Computed values

According to HSE06, HgZnCdSe3 (space group Cc) (-1% uniaxial strain along [010]) (remark: without LO-TO splitting) has a highest optical phonon frequency at Γ of 206 cm⁻¹.